Simulation summary

| formula | theory | work per unit area to separate the interface into two free surfaces [J/m²] | minimum distance across the interface d_min [Å] | interfacial dipole shift [eV] |
|---|---|---|---|---|
| CaUO4 (11-20) with a HfSe3 (001) overlayer | r²SCAN+rVV10 | 0.443 | 3.16 | -0.120 |
| AgInSe2 (110) with an InAs (110) overlayer | r²SCAN+rVV10 | 1.12 | 2.53 | -0.352 |